Computed values

crystal  symmetry  functional  Bader volume averaged over Ca sites [Å^3]  Bader volume averaged over Au sites [Å^3]  Bader volume averaged over Al sites [Å^3]  Bader volume averaged over Ge sites [Å^3]
Ca2Au3AlGe4  P-4m2  r2SCAN  14.2  25.9  9.5  21.4